r²SCAN+rVV10 run on aluminium monotelluride [P63/mmc, No. 194], 300 K finished: lattice thermal conductivity = 17 W/(m K), isotopically pure lattice thermal conductivity = 19 W/(m K), lattice thermal conductivity in 100 nm grains = 7.7 W/(m K), lattice thermal diffusivity = 14 mm²/s, isochoric heat capacity = 1.21 MJ/(m³ K), heat capacity weighted anharmonic linewidth percent of frequency = 0.50
r²SCAN run on CaMg3O4 [Cmmm, No. 65] finished: static dielectric constant = 13.1